When CdHg2TeSSe (space group P21) is calculated with r2SCAN+D3(BJ), the formation energy from the elements is -0.37 eV/atom.

When Cd4S2SeTe (space group I-42m) is calculated with TASK, the CBM effective mass is 0.17 m₀.

When Y2VFeO2Se4 (space group C2/m) is calculated with PBEsol+DMFT, the computed band gap is 0.00 eV.

When SrLaAg₂Pb₂ (space group P-3m1) is calculated with HSE06, the volume is 28.8 A^3/atom.